crystal & case & theory & workfunction [eV] \\
\hline
manganese aluminum germanide & thin (001)-oriented layer, ≈12 Å thick, Al → Mg substitution at the outermost Al sites & DFT (PBE) & 3.73 \\